First-principles data

* bare GaAs(110), surface Ga atom (bonded to 3 As, and to O of the adsorbate; 0.5 Å below the adsorbate-free surface's top heavy atom; one of 2 alike) beside reacted O3 (split into O2 (on As and Ga) and O (on Ga)), coverage 0.74 per nm²: r²SCAN+rVV10 (remark: other products may be lower) distance from Ga to its nearest bonded As neighbour 2.47 Å, maximum Ga–As bond length 2.58 Å, surface–adsorbate Ga–O bond length 2.03 Å